DFT results

DFT-LDA run on hexagonal Cs₆AgAuO₂ (P-6m2, #187) (remark: doubtful: it includes the strain energy of another functional's geometry) finished: energy of mixing from Cs3AuO and Cs3AgO in the P63/mmc structure = 0.594 meV/atom